Computed values

We ran PBE on In4Ga2PNAs4 (C222) and found that its formation energy referenced to the I-4m2 phases of In2GaPAs2 and In2GaNAs2 is -4.701 meV/atom.